{"formula": "Ca11SnSb9", "sg": "Iba2", "xc": "r²SCAN+rVV10", "main component V_zz of the EFG tensor at Sn [×10²¹ V/m²]": 7.14, "(V_xx − V_yy)/V_zz at the Sn site": 0.55}